- cuprite Cu2O, As_Cu: r²SCAN (remark: the spin is unsure) m_loc(As), q = -1, PAW-sphere projection 0.15 μ_B
- YAG (Al5Y3O12), As_O: r²SCAN m_loc(As), q = +4, PAW-sphere projection 0.34 μ_B, m_loc(As), q = 0, PAW-sphere projection 0.35 μ_B